Relaxed structures from a DFT study of an ordered monolayer of the phosphonic acid C12H24F3O3P (R-PO(OH)2 → RPO3H* + ½ H2, R = 12,12,12-trifluorododecyl) on bare Ta(110)

They can include metastable forms, forms that only their symmetry keeps from distorting, and reference structures, such as a clean host or a free molecule. Many lattices were held, and may come from another functional. Learned potentials proposed many of the starting structures, and made any amorphous part.

A slab (12 C, 3 F, 23 H, 3 O, 1 P and 12 Ta atoms), relaxed in rev-vdW-DF2 with the first 6 atoms held:
54
Lattice="4.754 2.6893 0 -3.8032 2.6893 0 0 0 42" pbc="T T F"
Ta -1.902 1.345 1
Ta 0.951 1.345 1
Ta 0 4.034 1
Ta 0 0 3.329
Ta -0.951 2.689 3.329
Ta 1.902 2.689 3.329
Ta 0.964 1.366 5.647
Ta -1.902 1.345 5.662
Ta -0.015 4.011 5.651
Ta 4.752 2.689 7.731
Ta -0.967 2.668 8.097
Ta 1.901 2.695 8.123
O 1.729 2.815 10.212
O -0.848 2.538 10.259
P 0.495 2.36 11.006
H -2.321 3.09 10.978
O 0.704 0.842 11.446
H 0.168 4.353 12.17
C 0.377 3.325 12.516
H 2.524 3.491 12.749
H -0.51 2.979 13.077
C 1.639 3.303 13.386
H 1.775 2.295 13.822
H -3.255 2.664 14.03
C 1.584 4.353 14.497
H -1.027 1.693 14.821
H 0.662 4.214 15.095
C -1.955 1.63 15.423
H 1.81 1.039 15.944
H 2.846 3.339 15.936
C -1.958 2.75 16.463
H 0.182 2.762 16.807
H -2.89 2.695 17.059
C -0.752 2.717 17.403
H -0.726 1.742 17.929
H 3.024 2.132 17.902
C -0.753 3.848 18.431
H 1.386 3.848 18.798
H -1.689 3.803 19.022
C 0.445 3.82 19.381
H -0.465 0.554 19.857
H 0.455 2.855 19.925
C 0.429 4.964 20.394
H -2.217 2.301 20.911
H 3.263 2.274 20.924
C 1.561 4.888 21.421
H 1.557 3.894 21.903
H 0.425 1.594 22.051
C 0.464 0.586 22.497
F -0.993 3.531 22.892
H -0.469 0.445 23.066
C -2.216 3.286 23.5
F -2.083 2.093 24.15
F 1.43 1.564 24.442

A slab (12 C, 3 F, 23 H, 3 O, 1 P and 12 Ta atoms), relaxed in rev-vdW-DF2 with the first 6 atoms held:
54
Lattice="4.754 2.6893 0 -3.8032 2.6893 0 0 0 42" pbc="T T F"
Ta -1.902 1.345 1
Ta 0.951 1.345 1
Ta 0 4.034 1
Ta 0 0 3.329
Ta -0.951 2.689 3.329
Ta 1.902 2.689 3.329
Ta 2.838 4.014 5.648
Ta 0.013 4.056 5.65
Ta 0.948 1.344 5.661
Ta -0.954 2.687 7.737
Ta -0.005 0.005 8.138
Ta 1.886 2.668 8.072
O 1.98 2.528 10.235
O 4.557 2.734 10.241
H 0.481 2.926 10.803
P 3.307 2.198 10.955
O -0.386 3.312 11.157
H -1.635 1.28 12.528
C 3.207 2.872 12.624
H 1.086 2.609 13.002
H 4.178 2.662 13.111
H 2.056 1.163 13.297
C 2.046 2.262 13.423
C 2.083 2.574 14.919
H 2.085 3.67 15.085
H -0.045 2.384 15.286
H 0.85 0.862 15.358
H 3.031 2.198 15.352
C 0.901 1.932 15.647
C 0.969 2.016 17.17
H -0.27 0.265 17.412
H 1.929 1.578 17.51
H 0.988 3.075 17.496
H -1.142 1.788 17.626
C -0.184 1.279 17.853
C -0.015 1.139 19.365
H 3.511 2.054 19.506
H 0.956 0.647 19.572
H 0.05 2.143 19.831
H 2.654 3.552 19.894
C 3.621 3.025 20.029
C 3.869 2.775 21.515
H 1.018 4.913 21.637
H -1.196 3.711 21.668
H -0.745 1.049 22.037
H 1.789 2.54 22.072
C 2.742 1.99 22.186
C 3.02 1.741 23.67
F -2.062 2.4 23.728
H 0.167 3.891 23.809
H 3.1 2.691 24.222
F 0.727 1.562 24.325
C -1.854 3.619 24.346
F -1.568 3.353 25.646

A slab (12 C, 3 F, 23 H, 3 O, 1 P and 12 Ta atoms), relaxed in rev-vdW-DF2 with the first 6 atoms held:
54
Lattice="4.754 2.6893 0 -3.8032 2.6893 0 0 0 42" pbc="T T F"
Ta -1.902 1.345 1
Ta 0.951 1.345 1
Ta 0 4.034 1
Ta 0 0 3.329
Ta -0.951 2.689 3.329
Ta 1.902 2.689 3.329
Ta -1.887 1.363 5.648
Ta 0.932 1.324 5.651
Ta -0.001 4.034 5.662
Ta 1.896 2.688 7.733
Ta -0.954 2.697 8.121
Ta 0.937 5.353 8.097
O -0.77 2.573 10.21
O 4.573 2.736 10.254
P -0.787 1.259 11.005
H 1.791 4.227 10.98
O 2.468 3.645 11.452
H 1.214 1.592 12.151
C 0.175 1.455 12.506
H -0.338 3.544 12.772
H 0.142 0.499 13.061
C -0.239 2.634 13.393
H -1.238 2.442 13.83
H 1.757 3.123 14.035
C 0.783 2.884 14.504
H 0.168 4.928 14.886
H 0.939 1.95 15.079
C 0.387 4.007 15.462
H -2.348 1.884 15.989
H -0.561 3.743 15.971
C 1.463 4.304 16.506
H -0.093 0.966 16.918
H 1.687 3.379 17.073
C -3.667 2.729 17.482
H 3.953 2.458 18.006
H -1.638 3.288 17.984
C -2.575 3.018 18.512
H 0.626 2.365 18.954
H -2.345 2.089 19.07
C 0.87 1.435 19.504
H -0.056 1.154 20.045
H 2.894 2.037 19.983
C 1.98 1.708 20.517
H -1.557 3.453 21.026
H 1.405 3.723 21.071
C 1.6 2.754 21.566
H 0.659 2.456 22.062
H 3.654 3.202 22.164
C 2.692 2.92 22.624
F -2.559 2.53 23.071
H 2.855 1.977 23.171
C 2.375 3.973 23.653
F 1.225 3.704 24.338
F -1.383 1.43 24.565

A slab (24 C, 6 F, 46 H, 6 O, 2 P and 28 Ta atoms), relaxed in rev-vdW-DF2 with the first 14 atoms held:
112
Lattice="8.5572 8.0679 0 -3.8032 2.6893 0 0 0 42" pbc="T T F"
Ta -1.902 1.345 1
Ta 0.951 1.345 1
Ta 0 4.034 1
Ta 2.852 4.034 1
Ta 1.902 6.723 1
Ta 4.754 6.723 1
Ta 3.803 9.412 1
Ta 0 0 3.329
Ta -0.951 2.689 3.329
Ta 1.902 2.689 3.329
Ta 0.951 5.379 3.329
Ta 3.803 5.379 3.329
Ta 2.852 8.068 3.329
Ta 5.705 8.068 3.329
Ta -1.88 1.363 5.628
Ta 0.962 1.353 5.647
Ta 2.826 4.009 5.614
Ta -0.023 4.009 5.655
Ta 1.909 6.739 5.661
Ta 4.761 6.726 5.706
Ta 3.799 9.4 5.664
Ta -3.721 2.68 7.795
Ta 0.85 5.394 7.784
Ta 3.727 5.305 7.867
Ta 5.81 8.123 7.919
Ta 2.848 8.06 8.044
Ta 1.906 2.724 8.12
Ta -0.996 2.642 8.16
O 3.48 6.615 9.713
O 6.027 6.81 9.753
O 1.73 2.948 10.191
O -0.841 2.639 10.334
P 4.751 6.543 10.599
H 1.042 7.106 10.562
P 0.523 2.574 11.059
H -2.304 3.317 11.138
O 4.845 5.112 11.295
H 4.415 8.69 11.407
O 0.788 1.117 11.655
C 4.635 7.735 11.924
H 0.109 4.671 11.963
H 6.772 8.038 12.127
C 0.447 3.727 12.434
H 2.585 4.073 12.411
H 3.743 7.478 12.524
C 5.899 7.871 12.784
H -0.355 3.416 13.127
C 1.781 3.943 13.157
H 5.569 9.963 13.185
H 6.085 6.93 13.336
H 1.509 6.064 13.442
H 2.037 3.044 13.749
C 5.771 9.041 13.761
H -0.65 1.24 13.978
C 1.739 5.176 14.062
H 3.885 5.465 14.111
H 4.887 8.89 14.411
C -1.544 1.186 14.628
H -1.834 3.32 14.824
H 0.902 5.083 14.782
C 3.041 5.412 14.827
H 2.837 7.558 15.022
H 7.172 8.372 15.281
C -1.64 2.449 15.484
H 3.252 4.538 15.475
H 0.493 2.785 15.662
C 3.006 6.68 15.679
H 5.153 6.927 15.839
H -2.524 2.381 16.145
C -0.393 2.723 16.325
H 2.129 6.644 16.355
H -0.72 4.857 16.49
C 4.27 6.9 16.507
H 4.08 9.05 16.684
H -0.203 1.861 16.996
C -0.498 4 17.158
H 4.427 6.028 17.174
H 1.624 4.416 17.295
C 4.225 8.175 17.349
H 6.368 8.428 17.56
H -1.368 3.922 17.839
C 0.757 4.303 17.976
H 3.333 8.148 18.006
H 0.425 6.433 18.204
C 5.471 8.384 18.208
H -3.226 2.468 18.429
H 0.989 3.435 18.623
C 0.621 5.551 18.847
H 5.612 7.502 18.862
H 2.736 5.963 19.077
C 5.402 9.639 19.077
H -1.026 1.763 19.424
H -0.268 5.446 19.498
C 1.849 5.811 19.72
H 4.472 9.617 19.674
C -1.957 1.709 20.016
H 5.319 5.26 20.04
H -2.17 3.864 20.307
H 2.048 4.921 20.34
C 1.657 7.027 20.628
H 6.672 8.873 20.648
C -2.074 2.945 20.909
F 4.009 7.406 20.865
F 0.291 3.257 21.105
H 0.764 6.906 21.265
H -2.966 2.885 21.554
C 2.819 7.267 21.556
C -0.89 3.14 21.819
F 2.67 8.406 22.29
F 3.008 6.238 22.434
F -0.994 4.272 22.569
F -0.711 2.094 22.678

A slab (24 C, 6 F, 46 H, 6 O, 2 P and 28 Ta atoms), relaxed in rev-vdW-DF2 with the first 14 atoms held:
112
Lattice="8.5572 8.0679 0 -3.8032 2.6893 0 0 0 42" pbc="T T F"
Ta -1.902 1.345 1
Ta 0.951 1.345 1
Ta 0 4.034 1
Ta 2.852 4.034 1
Ta 1.902 6.723 1
Ta 4.754 6.723 1
Ta 3.803 9.412 1
Ta 0 0 3.329
Ta -0.951 2.689 3.329
Ta 1.902 2.689 3.329
Ta 0.951 5.379 3.329
Ta 3.803 5.379 3.329
Ta 2.852 8.068 3.329
Ta 5.705 8.068 3.329
Ta 0.952 1.362 5.619
Ta -0.009 4.032 5.627
Ta 3.81 9.422 5.58
Ta -1.908 1.37 5.685
Ta 2.863 4.038 5.652
Ta 1.902 6.696 5.7
Ta 4.75 6.708 5.704
Ta 8.516 8.09 7.744
Ta 1.91 2.649 7.83
Ta 2.915 8.172 7.813
Ta 0.921 5.249 7.956
Ta 3.792 5.341 8.022
Ta 5.671 8.153 8.119
Ta -0.945 2.76 8.165
O 5.408 5.356 9.66
O 2.297 5.585 9.739
O -1.354 2.448 10.205
H 0.473 0.704 10.328
O 5.856 8.291 10.29
P 2.083 6.878 10.568
H 4.183 7.585 10.832
P 6.953 9.175 10.921
O -0.2 0.335 10.974
H 3.713 3.741 11.28
O 3.389 7.282 11.365
C 0.866 6.52 11.831
H 1.296 4.4 11.882
H 4.591 4.711 12.494
C 1.165 5.228 12.604
H 4.466 9.132 12.594
C -1.957 1.488 12.656
H -1.917 2.589 12.668
H -0.901 4.755 13
H 5.542 6.916 13.107
H -1.085 1.132 13.23
H 2.119 5.33 13.156
C 5.302 9.068 13.306
C 0.04 4.874 13.575
H 0.481 2.761 13.676
C 5.387 7.666 13.907
H 3.258 7.317 14.058
H 5.058 9.775 14.123
H -0.134 5.718 14.27
C 0.313 3.602 14.377
H 6.279 7.605 14.562
C 4.141 7.325 14.724
H -1.781 3.242 14.781
H 4.369 5.169 14.763
H 1.256 3.712 14.945
H -0.467 1.117 15.329
C -0.825 3.255 15.337
C 4.236 6.002 15.481
H 3.962 8.14 15.455
H 2.103 5.72 15.738
C -0.65 1.924 16.066
H -0.933 4.067 16.082
H 5.15 6.002 16.108
H 5.791 9.604 16.285
H 3.227 3.575 16.448
C 3.019 5.728 16.362
H 0.258 1.959 16.698
C -1.861 1.557 16.922
H 7.022 7.483 16.916
H 2.885 6.572 17.069
C 3.115 4.423 17.152
H 0.987 4.158 17.449
H -2.039 2.359 17.666
C 6.834 8.291 17.651
H 4.04 4.428 17.76
H 4.721 7.85 17.827
C 1.91 4.18 18.06
H 2.084 2.023 18.207
H 7.725 8.32 18.306
C 5.603 7.947 18.489
H 5.94 5.811 18.637
H 1.793 5.039 18.745
C 2.01 2.897 18.885
H -0.115 2.676 19.247
H 5.384 8.789 19.171
C 5.773 6.671 19.312
H 2.946 2.91 19.471
H 3.643 6.271 19.593
C 0.824 2.71 19.831
H 6.673 6.763 19.945
H -2.761 3.234 20.021
C 4.555 6.407 20.197
F 1.157 6.739 20.303
H 0.752 3.584 20.502
C 0.958 1.436 20.666
F -1.402 1.115 20.897
H 4.373 7.254 20.88
C 4.701 5.182 21.059
H -1.941 4.157 21.295
C -0.208 1.2 21.59
F 3.57 4.909 21.771
F 1.927 7.975 21.949
F 8.468 8.102 22.285
F -0.367 2.205 22.5

A slab (24 C, 6 F, 46 H, 6 O, 2 P and 28 Ta atoms), relaxed in rev-vdW-DF2 with the first 14 atoms held:
112
Lattice="-9.5081 2.6893 0 -0.9508 -5.3786 0 0 0 42" pbc="T T F"
Ta -2.852 -4.034 1
Ta -9.508 -1.345 1
Ta -6.656 -1.345 1
Ta -3.803 -1.345 1
Ta -0.951 -1.345 1
Ta -7.606 1.345 1
Ta -4.754 1.345 1
Ta -7.606 -2.689 3.329
Ta -4.754 -2.689 3.329
Ta -1.902 -2.689 3.329
Ta -8.557 0 3.329
Ta -5.705 0 3.329
Ta -2.852 0 3.329
Ta 0 0 3.329
Ta -5.704 -4.026 5.625
Ta -2.857 -4.037 5.645
Ta -6.659 -1.361 5.631
Ta -0.952 -1.353 5.633
Ta -9.487 -1.328 5.647
Ta -3.814 -1.343 5.685
Ta -7.594 1.341 5.696
Ta -5.733 0.005 7.725
Ta -10.454 -2.674 7.769
Ta -1.882 -2.713 7.817
Ta -4.764 -2.758 8.064
Ta -7.604 -2.621 8.13
Ta -2.832 -0.006 8.123
Ta -8.574 0.037 8.233
O -4.433 -2.645 10.136
O -3.164 -0.395 10.126
O -7.752 -2.83 10.204
H -0.824 -4.648 10.298
O -8.367 0.508 10.292
H -6.186 -0.754 10.559
P -4.11 -1.344 10.883
P -7.96 1.85 10.95
O -10.155 -2.544 11.109
O -5.484 -0.609 11.252
H -2.483 -2.38 12.191
H -2.211 0.164 12.349
C -3.309 -1.69 12.45
H -7.287 -1.934 12.53
H -6.638 0.823 12.588
C -7.435 1.582 12.648
H -4.007 -2.244 13.101
C -2.753 -0.422 13.111
H -8.272 1.14 13.216
C -7.851 -2.503 13.289
H -3.589 0.213 13.465
H -8.696 -1.86 13.596
H -1.008 -1.408 13.909
H -1.596 -4.302 13.994
H -6.114 -3.449 14.155
H -5.789 -0.944 14.192
C -1.802 -0.723 14.268
C -6.922 -2.761 14.477
C -2.111 -4.83 14.821
C -6.299 -1.473 15.021
H -2.331 -1.264 15.075
H -2.905 -4.141 15.173
H -7.463 -3.291 15.286
H -7.102 -0.789 15.361
H -8.887 2.294 15.607
H -9.482 -0.585 15.659
H -4.504 -2.385 15.817
H -4.171 0.12 15.86
C -1.123 -5.084 15.957
C -5.307 -1.701 16.162
C -9.992 -1.113 16.489
C -4.68 -0.409 16.69
H -1.281 -3.113 16.835
H -0.686 -0.232 16.785
H -5.812 -2.232 16.993
H -5.482 0.274 17.031
H -8.208 -2.044 17.287
H -7.849 0.461 17.336
H -2.885 -1.319 17.493
H -3.468 -4.209 17.563
C -9.003 -1.352 17.627
C -3.689 -0.635 17.833
C -8.369 -0.068 18.161
C -3.066 0.653 18.374
H -9.518 -1.875 18.457
H -9.167 0.619 18.503
H -4.82 -4.029 18.684
H -4.201 -1.168 18.659
H -6.575 -0.976 18.971
H -6.205 1.487 19.141
H -1.843 -3.2 19.345
C -7.398 -0.319 19.312
H -1.326 -0.293 19.254
C -2.129 0.407 19.557
C -6.819 0.968 19.9
C -2.46 -3.691 20.119
H -7.92 -0.877 20.111
H -7.645 1.652 20.158
H -3.261 -2.981 20.383
H -2.685 -0.11 20.362
F -5.604 -2.704 20.936
H -5.116 0.053 20.926
H -10.252 -1.923 21.124
F -9.799 0.707 21.126
C -5.984 0.695 21.153
C -1.608 -3.969 21.361
C -6.402 -3.433 21.797
H -6.585 0.171 21.915
C -1.068 -2.72 22.001
H -2.199 -4.494 22.131
F -7.398 -2.579 22.197
F -2.058 -1.874 22.428
F -5.64 -3.698 22.895
F -9.787 -0.298 23.079

A slab (24 C, 6 F, 46 H, 6 O, 2 P and 28 Ta atoms), relaxed in rev-vdW-DF2 with the first 14 atoms held:
112
Lattice="8.5572 8.0679 0 -3.8032 2.6893 0 0 0 42" pbc="T T F"
Ta -1.902 1.345 1
Ta 0.951 1.345 1
Ta 0 4.034 1
Ta 2.852 4.034 1
Ta 1.902 6.723 1
Ta 4.754 6.723 1
Ta 3.803 9.412 1
Ta 0 0 3.329
Ta -0.951 2.689 3.329
Ta 1.902 2.689 3.329
Ta 0.951 5.379 3.329
Ta 3.803 5.379 3.329
Ta 2.852 8.068 3.329
Ta 5.705 8.068 3.329
Ta 0.938 1.327 5.647
Ta -1.882 1.371 5.645
Ta 2.849 4.031 5.627
Ta 4.752 6.717 5.62
Ta 3.813 9.427 5.649
Ta -0.004 4.024 5.666
Ta 1.896 6.715 5.703
Ta 1.87 2.683 7.779
Ta 5.722 8.079 7.753
Ta 3.789 5.384 7.85
Ta 0.903 5.338 8.135
Ta 8.534 8.05 8.095
Ta 2.893 8.106 8.076
Ta -0.941 2.708 8.156
O 1.041 5.764 10.222
O 2.707 7.804 10.217
O -1.158 2.698 10.259
O 3.954 5.408 10.343
O 4.816 10.605 10.27
H 4.055 6.398 10.404
P 1.409 7.151 10.734
H 7.114 8.303 10.862
P -2.413 2.193 10.977
O 6.24 8.684 11.205
H 2.091 2.121 11.906
H 5.429 6.639 12.351
C 1.5 7.137 12.528
C -2.445 2.88 12.638
H 0.521 2.206 12.709
C 1.51 1.72 12.757
H 2.412 6.565 12.773
H 0.648 6.546 12.897
H -3.366 2.524 13.134
C 5.352 5.868 13.139
H -1.606 2.384 13.16
H 3.666 8.608 13.57
H 2.414 4.177 13.684
H 4.402 6.065 13.665
H 6.578 8.227 13.937
H -0.526 4.398 13.963
C -1.575 4.73 14.073
C 2.712 8.767 14.111
C 2.214 3.498 14.537
C 6.501 7.471 14.742
H 1.204 3.759 14.903
H -2 4.106 14.883
H 2.674 7.999 14.908
H 0.452 6.27 15.246
H 5.519 7.641 15.225
H 4.792 10.183 15.311
H 3.22 5.898 15.549
H -0.843 1.781 15.555
C 3.237 3.733 15.653
C 7.609 7.695 15.772
C 3.164 5.106 16.321
C -0.951 1.035 16.369
H 3.106 2.951 16.427
H 3.699 9.643 16.588
H 2.179 5.229 16.811
H 5.259 5.179 16.848
H 6.62 9.302 16.833
H -2.666 3.757 16.947
H 0.25 3.416 17.225
C 4.28 5.318 17.345
H 4.332 7.481 17.265
C 0.149 1.259 17.407
C 0.136 2.658 18.026
C 4.254 6.684 18.031
H 4.221 4.523 18.115
H 0.046 0.506 18.214
H -0.849 2.843 18.49
H 6.356 6.708 18.544
H 3.28 6.83 18.533
H 2.224 2.738 18.595
H 5.428 9.014 19.047
C 1.232 2.847 19.075
H 1.206 5.02 19.081
C 5.382 6.845 19.052
H 1.163 2.036 19.821
C 1.163 4.188 19.808
H 5.312 6.035 19.8
C 5.374 8.189 19.781
H 7.512 8.25 20.226
H 0.195 4.265 20.333
H 3.286 4.328 20.307
H 4.423 8.301 20.329
F -2.026 2.623 20.741
C 2.308 4.326 20.815
F 2.189 6.718 20.84
C 6.548 8.296 20.758
H 2.31 3.483 21.526
H 6.534 7.466 21.484
C -2.008 1.504 21.558
C 2.237 5.585 21.638
F -0.901 1.626 22.343
F 1.125 5.632 22.428
F 3.32 5.738 22.449
F 5.458 9.679 22.372

A slab (12 C, 3 F, 23 H, 3 O, 1 P and 16 Ta atoms), relaxed in rev-vdW-DF2 with the first 8 atoms held:
58
Lattice="-5.7048 0 0 -0.9508 -5.3786 0 0 0 42" pbc="T T F"
Ta -5.705 -4.034 1
Ta -2.852 -4.034 1
Ta -3.803 -1.345 1
Ta -0.951 -1.345 1
Ta -4.754 -2.689 3.329
Ta -1.902 -2.689 3.329
Ta -2.852 0 3.329
Ta 0 0 3.329
Ta -0.956 -1.368 5.609
Ta -3.801 -1.325 5.611
Ta -5.7 -4.036 5.687
Ta -2.85 -4.031 5.7
Ta -4.598 -2.583 7.926
Ta -0.143 -0.116 7.891
Ta -1.771 -2.626 8.001
Ta -2.978 -0.064 7.986
O -1.266 -4.088 9.668
O -4.415 -3.965 9.671
H -4.478 -0.95 10.253
P -5.686 -4.251 10.54
O -4.614 -0.349 11.096
H -1.222 -1.561 11.23
C -5.75 -3.219 12.01
H -2.171 -2.758 12.122
H -4.787 -2.681 12.05
C -1.206 -2.218 12.117
H -2.899 -4.952 12.652
H -5.762 -3.918 12.865
C -1.04 -1.391 13.393
H -5.716 -0.981 13.41
H -3.066 -0.619 13.534
C -2.027 -0.234 13.539
H -3.609 -2.942 14.168
H -1.117 -2.054 14.277
C -2.727 -4.81 14.818
H -1.684 -4.432 14.812
H -4.727 -4.011 15.028
C -3.683 -3.637 15.027
H -4.294 -0.986 15.687
H -1.839 -0.112 15.691
C -3.426 -2.868 16.322
H -2.382 -2.498 16.331
H -5.428 -2.068 16.505
C -4.385 -1.696 16.533
H -3.502 -3.562 17.182
H -5.967 -4.421 17.3
C -4.157 -0.958 17.852
H -3.123 -0.565 17.888
H -0.474 -0.202 17.968
C -6.101 -5.196 18.076
H -4.234 -1.678 18.688
F -1.19 -2.47 18.843
C -5.935 -4.574 19.465
H -4.935 -4.128 19.586
F -2.527 -3.963 19.747
C -1.233 -3.494 19.762
H -6.052 -5.339 20.25
F -1.04 -2.922 20.986

A slab (12 C, 3 F, 23 H, 3 O, 1 P and 16 Ta atoms), relaxed in rev-vdW-DF2 with the first 8 atoms held:
58
Lattice="5.7048 0 0 -1.9016 5.3786 0 0 0 42" pbc="T T F"
Ta 0.951 1.345 1
Ta 3.803 1.345 1
Ta 0 4.034 1
Ta 2.852 4.034 1
Ta 0 0 3.329
Ta 2.852 0 3.329
Ta -0.951 2.689 3.329
Ta 1.902 2.689 3.329
Ta 3.799 1.34 5.63
Ta 0.004 4.039 5.628
Ta 0.949 1.344 5.726
Ta 2.854 4.034 5.654
Ta 2.857 0.001 7.804
Ta 4.727 2.703 7.77
Ta 1.939 2.766 8.161
Ta 3.749 5.305 8.187
O 0.209 0.265 10.232
O 1.588 2.43 10.174
H 4.425 2.74 10.554
P 0.571 1.575 10.956
O -0.737 2.415 11.328
H 3.045 0.294 11.708
C 2.395 0.204 12.598
C 1.279 1.26 12.567
H 0.044 4.575 12.555
H 1.678 2.24 12.883
H 2.946 4.439 13.244
H 0.466 1.001 13.263
H 3.793 1.334 13.781
C 3.239 0.381 13.865
C 2.314 4.617 14.138
H 1.739 3.685 14.298
H 2.568 0.494 14.74
H -0.883 3.57 14.745
H -0.051 0.433 15.242
C 3.197 4.861 15.364
C 4.188 3.73 15.641
H 3.632 2.784 15.79
H 1.006 2.685 16.283
H 2.552 5.01 16.253
H -0.062 4.93 16.706
C -0.627 3.99 16.857
C 0.351 2.852 17.162
H -0.213 1.913 17.308
H -1.267 4.168 17.744
H 2.829 1.774 17.888
H 1.79 4.056 18.241
C 1.21 3.127 18.395
C 2.165 1.985 18.747
H 1.585 1.065 18.937
H 0.553 3.326 19.263
F 4.726 0.734 19.414
H 3.664 3.189 19.786
C 3.013 2.32 19.978
C 3.899 1.189 20.425
F 3.186 0.098 20.848
H 2.371 2.579 20.837
F 4.722 1.549 21.453

A slab (12 C, 3 F, 23 H, 3 O, 1 P and 16 Ta atoms), relaxed in rev-vdW-DF2 with the first 8 atoms held:
58
Lattice="-5.7048 0 0 -0.9508 -5.3786 0 0 0 42" pbc="T T F"
Ta -5.705 -4.034 1
Ta -2.852 -4.034 1
Ta -3.803 -1.345 1
Ta -0.951 -1.345 1
Ta -4.754 -2.689 3.329
Ta -1.902 -2.689 3.329
Ta -2.852 0 3.329
Ta 0 0 3.329
Ta -3.808 -1.368 5.61
Ta -0.947 -1.325 5.611
Ta -5.702 -4.03 5.699
Ta -2.847 -4.037 5.687
Ta -1.743 -2.584 7.926
Ta -2.996 -0.116 7.895
Ta -4.623 -2.626 7.999
Ta -0.124 -0.064 7.982
O -4.113 -4.095 9.67
O -1.557 -3.963 9.671
H -1.596 -0.951 10.253
P -2.826 -4.255 10.54
O -1.742 -0.353 11.095
H -4.026 -1.542 11.21
C -2.903 -3.227 12.013
H -5.02 -2.716 12.081
H -1.928 -2.714 12.08
C -4.042 -2.199 12.097
H -5.69 -4.915 12.627
H -2.952 -3.93 12.863
C -3.883 -1.376 13.377
H -2.847 -0.987 13.414
H -0.191 -0.566 13.475
C -4.85 -0.201 13.508
H -0.713 -2.908 14.145
H -3.989 -2.039 14.259
C -5.566 -4.79 14.798
H -4.519 -4.425 14.816
H -1.856 -3.969 14.98
C -0.808 -3.607 14.999
H -1.405 -0.955 15.667
H -4.704 -0.097 15.664
C -0.564 -2.849 16.303
H -5.221 -2.49 16.331
H -2.56 -2.03 16.464
C -1.514 -1.669 16.508
H -0.66 -3.548 17.157
H -3.085 -4.392 17.293
C -1.296 -0.942 17.835
H -0.26 -0.554 17.885
H -3.316 -0.174 17.926
C -3.237 -5.176 18.057
H -1.386 -1.667 18.664
F -4.013 -2.448 18.834
C -3.093 -4.571 19.456
H -2.09 -4.141 19.603
F -5.387 -3.932 19.695
C -4.088 -3.481 19.742
H -3.238 -5.343 20.23
F -3.912 -2.922 20.974

A slab (12 C, 3 F, 23 H, 3 O, 1 P and 16 Ta atoms), relaxed in rev-vdW-DF2 with the first 8 atoms held:
58
Lattice="5.7048 0 0 -1.9016 5.3786 0 0 0 42" pbc="T T F"
Ta 0.951 1.345 1
Ta 3.803 1.345 1
Ta 0 4.034 1
Ta 2.852 4.034 1
Ta 0 0 3.329
Ta 2.852 0 3.329
Ta -0.951 2.689 3.329
Ta 1.902 2.689 3.329
Ta 3.802 1.344 5.636
Ta 2.847 4.03 5.598
Ta 0.949 1.349 5.694
Ta -0.001 4.034 5.68
Ta 3.718 5.219 7.915
Ta 2.853 0.137 7.986
Ta 4.744 2.546 7.988
Ta 1.964 2.852 7.954
O 1.316 0.136 9.665
O 0.582 2.586 9.7
H 4.444 0.69 10.343
P 0.75 1.288 10.554
O 5.06 0.86 11.162
H 2.675 2.163 11.569
H 0.919 5.046 11.883
C 1.818 1.581 11.957
C 2.303 0.29 12.635
H 1.265 2.233 12.658
H -0.463 5.077 12.991
H 2.698 4.345 13.366
H 3.969 1.375 13.475
C 3.257 0.591 13.794
C 2.151 4.744 14.242
H 2.691 1.015 14.647
H 1.458 3.944 14.569
H -1.148 3.479 14.878
H 0.007 0.499 15.036
C 3.147 5.05 15.36
C 4.004 3.851 15.764
H 3.346 3.018 16.077
H 4.506 0.052 16.248
H 0.795 2.692 16.397
H -0.085 5.027 16.595
C -0.715 4.165 16.889
C 0.184 2.989 17.272
H -0.44 2.111 17.517
H -1.281 4.497 17.782
H 2.641 1.844 18.019
H 1.723 4.188 18.209
C 1.099 3.308 18.454
C 2.001 2.144 18.868
H 1.38 1.269 19.124
H 0.482 3.611 19.321
F 4.557 0.872 19.564
H 3.555 3.351 19.821
C 2.879 2.514 20.067
C 3.737 1.379 20.557
H 2.26 2.836 20.92
F 3.001 0.318 21.013
F 4.564 1.757 21.575
